Simulation summary

According to PBE, the (100) surface of tetragonal IrPdGe (space group No. 129) (film 5.8 angstroms in thickness) has an average nearest-neighbor distance of 2.483 Å, a slab thickness between the outermost nuclei of 4.113 Å and a shortest interatomic distance of 2.467 Å.
At the HSE06 level, a 2D sheet of trigonal PtS2 (platinum disulfide) (space group No. 164) (N = 4 layers) shows an E_vac − E_VBM of 5.75 eV.
According to LDA, Y4CaCdSe8 (space group F-43m) has an electron band mass of 0.26 m_0.
At the PBEsol level, the (110) surface of rock-salt titanium nitride (film 7.4 angstroms in thickness) shows an electronic density of states at the Fermi level N(EF) of 0.436 states/eV per atom.